At the r2SCAN+rVV10 level, a C atom (bonded to 3 H and C; one of 2 alike) of gaseous (diethylamino)trimethylsilane (SiMe3(NEt2)) (isolated molecule) shows a C–H bond length of 1.09 Å and a C–C bond length of 1.53 Å.

At the r2SCAN molecular dynamics level, the recoil ejection of H from the surface of pristine W(110) after an uptake of 4.7 H atoms nm⁻² (kick along the outward normal to the H atom, which has 3 H-W bonds to the surface and is outermost, 0.85 nm² cell at 0 K, one trajectory after a recoil of 3.329 eV) shows a maximum restoring force F_max on H of 2.07 eV/Å, an upward shift of the hydrogen atom where the force is largest of 0.98 Å, a trajectory angle to the surface normal upon detachment of the hydrogen of 33 °, a lateral KE of the ejected H as it comes clear of 0.07 eV, a kinetic energy of the substrate when H clears the surface of 0.01 eV and a maximum atomic displacement in the slab as the H atom clears the surface of 0.04 Å.

According to r2SCAN+rVV10, Y-doped tetragonal (P42/nmc) ZrO2 with Y on 18.8% of cation sites and compensating vacancies on 4.69% of O sites (stress-free, one quasi-random Zr26Y6O61 cell) (remark: nearer to cubic than to tetragonal) has a theoretical density of 5.925 g/cc and an ω_eff of the polar phonons of 248 cm⁻¹.

According to ωB97X-D3(BJ), the product complex of the vapor-phase ligand redistribution GeCl4 + AlH(CH3)2 → GeHCl3 + Al(CH3)2Cl (singlet) has a Ge–Cl separation for the bond that undergoes scission in the reaction of 3.32 Å, a Mayer bond order of the Ge–Cl bond broken in the reaction of 0.09, an Al–H separation for the bond that undergoes scission in the reaction of 4.04 Å, a Mayer bond order of the Al–H bond broken in the reaction of 0.00, a distance between the Ge and H atoms that become bonded in the reaction of 1.51 Å and a Mayer bond order for the germanium–hydrogen bond established in the course of the reaction of 0.91.

According to r2SCAN+rVV10, polar orthorhombic (Pca21) HfO2 with Mg on 9.38% of the cation sites and compensating vacancies on 4.69% of the O sites (stress-free, one quasi-random Hf29Mg3O61 cell, single domain, axis 1 the long one and 3 along the polarization as counted from fluorite) has a clamped-ion elastic constant C33 of 442 GPa.

According to rev-vdW-DF2 with spin-orbit coupling, a stack of MoS2, WS2 and WS2 (bottom to top) in AbA BcB CbC stacking (sites lettered from the bottom, anions in capitals, strained to a common lattice) (remark: not checked against measurements) has a layer-projected weight of the conduction band minimum (CBM) on layer 2 from the bottom of 0.00 % and a layer-projected weight of the conduction band minimum (CBM) on layer 3 from the bottom of 0.00 %.

At the rev-vdW-DF2 level, the band of the Ge-H stretch of GeH bonded to Ge and two Si (mixed with the Ge-H stretch of GeH bonded to two Ge and Si; 2 modes per cell) on Si0.5Ge0.5(100), with OH on each dimer's Si and H on its Ge, on alternate sides of the row (1.2 nm² cell) (remark: one random arrangement of the alloy) shows an average bond length for the stretching mode of 1.558 Å.

According to optB88-vdW//rev-vdW-DF2, N overlayer of adatoms on Si-terminated CoSi2(111) (1.12 nm² cell) (remark: not checked against measurements; the surface itself rearranges; at best metastable in rev-vdW-DF2; may be far too high, as forms that rebuild the surface were set aside) has a mean formation energy per adsorbate at 11.7 per nm², against N2(g) of -0.35 eV and a mean formation energy per adsorbate at 14.3 per nm², against N2(g) of -0.27 eV.

According to optB88-vdW//rev-vdW-DF2, SiH(CH3)3* dissociation into SiH(CH3)2* and CH3* on Si-precovered Ru(0001) (11.8 Si/nm²) (1.02 nm² cell) (remark: the same calculation in rev-vdW-DF2 missed its lab check on clean surfaces' barriers; the barrier may be too high, as the path starts above the reactants' lowest state; counts from the reactant's rearranged layer; the top may be too high, as its layer is in a higher form than the reactant's; the clean surface's value is doubtful; it binds differently on the clean surface) has a ΔETS relative to the clean surface (gas-phase reference for both) of 0.43 eV.

At the r²SCAN level, an O atom (bonded to 2 In and 2 Zn; 3.66 Å from the defect) at interstitial H (charge +1; as a hydroxyl; nearest metals Zn at 2.3 Å, Zn at 2.3 Å, Zn at 2.6 Å, Zn at 2.6 Å and In at 2.8 Å) in non-crystalline InGaZnO4 (remark: such values missed their lab check; a learned potential made the glass) shows a ¹⁷O C_Q of 2.12 MHz and an electric-field-gradient (EFG) asymmetry η of 0.45.

According to RPBE//r2SCAN+rVV10, tricarbonyl(1,3-cyclohexadiene)ruthenium adsorbed on bare (100) face of TiN (1.16 nm² cell) (remark: not checked against measurements) has a molecular adsorption energy, E(surface + molecule) − E(surface) − E(molecule) of 0.68 eV.

According to ωB97M-V/C-PCM//B3LYP-D4, In–O bond cleavage in In(OH)2(H2O)-OIn(OH)2(H2O) (In2O3 cluster model) by HF2⁻ and NH4⁺ in aqueous solution (3 further explicit waters, etchant at 1 mol/L, its parts already together, a path on which the metal first binds the new group) (remark: this method missed its lab check; no saddle was found, so a constrained structure stands in for it; in ωB97M-V/SMD it lies below a neighboring minimum, so is no barrier from that side; includes the metal's uptake of water; the metal may hold too few waters; forms with a further bridge, which can be much lower, were left out) has a ΔG‡(TS2) with respect to the separated reactants for In–O bond scission at 25 °C of -58.0 kJ/mol.

At the HSE06 ΔSCF on r2SCAN geometries level, Ga replacing In paired with F replacing O (GaIn–FO) in cubic indium sesquioxide (charge +1, on the In site with 6 O at 2.13 to 2.23 Å, atom: Ga with 5 O at 1.90 to 2.09 Å, part of the defect) (remark: such values missed their lab check, which had only other elements) shows a Ga 2p core-level shift with respect to Ga_In in the 0 charge state of 0.58 eV.

At the PW6B95-D3(BJ)//ωB97X-D3(BJ) level, the reactant-side complex (Al(CH3)3 + Si(NH2)4 → Al(CH3)2(NH2) + Si(CH3)(NH2)3, gas phase) (singlet; second reactant: a molecular model of an amino group; surface modeled: silicon nitride) (remark: not checked against measurements) shows an enthalpy minus the summed enthalpies of the isolated reactants, all at 298 K of -102.6 kJ/mol.

At the r2SCAN-D4/SMD//B3LYP-D4 level, the aqueous cleavage of the Ga-P bond of Ga(OH)2(H2O)-PH2 (a cluster model of GaP) by HF (3 further explicit waters, etchant at 1 mol/L, a path on which the metal first binds the new group) (remark: this method missed its lab check; the metal has fewer neighbors than in many solids, so may react far more easily than its film; the metal may hold too few waters; ωB97M-V's barriers on metals are below measured ones) shows a ΔG‡ at 25 °C (maximum rise in G from the reactants or any prior minimum) of 59.3 kJ/mol and a log10 of the Eyring rate constant per bond (s⁻¹) at 25 °C and 1 M etchant of 2.4.

At the r2SCAN+rVV10//rev-vdW-DF2 level, cyclo[CH2CH2CH2CHCH]* on Si-terminated NiSi2(111) (remark: the same calculation in rev-vdW-DF2 missed its lab check) shows an adsorbate binding energy (negative = attractive) of -1.39 eV and a formation energy with CH4(g) and H2(g) as reference states of 4.04 eV.